Calculated properties

## C₆NbSi₃Ti₂ in No. 156
hybrid DFT (HSE06) results
electronic density of states near the Fermi level (within about 0.4 eV): 0.209 states/eV per atom

## CuLaO₃ in No. 40
DFT (PBEsol) results
elastic-constant Debye temperature TD: 415.6 K

## Na2CN2 in C2/m, (100) surface, 9.5 Å film
DFT (PBEsol) results
calculated energy gap: 2.43 eV

## (112̄0) CsSb₂TlZn₂ surface in No. 164, 6.8 Å thick layer
HISS results
calculated smallest valence-to-conduction band gap at the same k-point: 0.995 eV

## (112̄0) CuNi₃ surface in No. 166, 6.2 Å thick layer
DFT (PBEsol) results
electronic density of states near the Fermi level (within about 0.2 eV): 1.502 states/eV per atom
spin polarisation in the vicinity of the Fermi level: -71.22 %
largest single-site spin moment (m_max): 0.771 μB

## VMoN in P4/nmm, (100) surface, 7.2 Å film
DFT (PBEsol) results
workfunction: 4.10 eV

## (112̄0) As₂HgK₂Na₂ surface in No. 166, 5.3 Å thick layer
r²SCAN+D3(BJ)-ATM results
electron affinity: 1.90 eV

## Rb2MnI6 in Fm-3m, (111) surface, 19.2 Å film
r²SCAN+rVV10 results
workfunction: 5.65 eV

## (110) PdSn surface in No. 62, 8.3 Å thick layer
DFT (r2SCAN) results
mean nearest-neighbor separation: 2.631 Å
slab thickness d between the centres of the outermost atoms: 7.540 Å
shortest interatomic contact: 2.591 Å

## IN₃Rb₂ in No. 127, germanium dopant on a nitrogen site (5-fold site), 1/12 substitution
WC results
remark: doubtful: it includes the strain energy of another functional's geometry
ΔE_sub: 2.93 eV

## Sr2In2Bi2As in C2/m
hybrid DFT (HSE06) results
electronic density of states near the Fermi level (within about 0.4 eV): 0.271 states/eV per atom

## (101̄1) In₂NbSe₆Ta₂ surface in No. 155, 5.1 Å thick layer
MACE-MPA-0 (machine-learned potential) results
surface formation energy: 0.56 J/m2

## O₂RbSc, (110)-oriented slab, roughly 10 angstroms thick, using the ordered phase's crystallographic axes
hybrid DFT (HSE06) results
calculated energy gap: 3.95 eV

## (110) AgHfSc surface in No. 62, 8.5 Å thick layer
HISS results
remark: doubtful: it includes the strain energy of another functional's geometry
surface formation energy: 1.59 J/m2

## Sc2Sb2Se3Te3, Pb substituting for Sb (3-fold site) in a sheet, 12.5% Pb
hybrid DFT (HSE06) results
calculated largest spacing between adjacent energy levels near the Fermi level: 0.979 eV
calculated E_LUMO − E_HOMO: 0.000 eV

## (112̄0) Co₃Cu₃Pt surface in No. 160, 5.1 Å thick layer
DFT (PBEsol) results
remark: doubtful
spin polarisation in the vicinity of the Fermi level: -57.27 %

## Fe₂GaMn in No. 71
DFT (r2SCAN) results
net magnetic moment μ: 1.73 μB per atom

## Ag₁₂CdMg₁₀Pb in No. 12
DFT-LDA results
remark: doubtful: it includes the strain energy of another functional's geometry
formation energy per atom: -0.22 eV atom⁻¹

## O₉Sc₂Y₄ in No. 12, neutral vacancy on the oxygen sublattice (next to 3 Sc and 1 Y), 30 atoms/cell
hybrid DFT (HSE06) results
mean outward relaxation of the nearest neighbours around the defect: 0.000 Å
largest host-atom relaxation distance: 0.113 Å

## CoNi₃Pd₃ in No. 44
hybrid DFT (HSE06) results
largest single-site spin moment (m_max): 2.305 μB

## magnesium orthovanadate in No. 64, germanium dopant on a vanadium site, 1/4 substitution
optB86b-vdW+U results
total magnetization of the cell: 1 μB
largest single-site spin moment (m_max): 0.264 μB

## FeScZn₄ in No. 216, neutral vacancy on the scandium sublattice, 24 atoms/cell
DFT (r2SCAN) results
electronic density of states near the Fermi level (within about 0.4 eV): 0.326 states/eV per atom
spin polarisation in the vicinity of the Fermi level: -40.19 %
total magnetization of the cell: 7.114 μB
largest single-site spin moment (m_max): 2.817 μB

## manganese(II) selenide in No. 25, gallium dopant on a manganese site (7-fold site), 1/12 substitution
DFT (PBEsol) results
ΔE_sub: 0.45 eV

## AsC₂SbZr₄ in No. 187, lead dopant on an arsenic site, 1/4 substitution
DFT (PBEsol) results
electronic density of states near the Fermi level (within about 0.4 eV): 0.459 states/eV per atom

## B₂CaF₈ in No. 12
r²SCAN+rVV10 results
remark: doubtful
harmonic mean of the directional hole effective masses: 7.039 mₑ

## AgAuIn₄ in No. 123, platinum dopant on a silver site, 1/4 substitution
MS1 results
remark: doubtful: it includes the strain energy of another functional's geometry
ΔE_sub: -1.40 eV

## CrPt5 in P4/mmm, (101) surface, 10.6 Å film
MGGAC results
workfunction: 4.96 eV

## (100) MoNb₈V₂ surface in No. 12, 7.5 Å thick layer
DFT (r2SCAN) results
mean nearest-neighbor separation: 2.636 Å
slab thickness d between the centres of the outermost atoms: 6.117 Å
shortest interatomic contact: 2.447 Å

## La2Rh2Au in P4/mbm, neutral La interstitial, 30-atom cell, from the pure elements
MS-PBEl results
remark: doubtful: it includes the strain energy of another functional's geometry
formation enthalpy: 1.61 eV

## MoMnFeAl in F-43m
hybrid DFT (HSE06) results
calculated energy gap: 0.00 eV

## Cr₄MgMnSe₈ in No. 119, titanium dopant on a chromium site, 1/8 substitution
DFT (r2SCAN) results
total magnetization of the cell: 32 μB
largest single-site spin moment (m_max): 4.383 μB

## (100) CaGe₂MnPd surface in No. 119, 4.1 Å thick layer
MS0 results
remark: doubtful
spin polarisation in the vicinity of the Fermi level: -13.80 %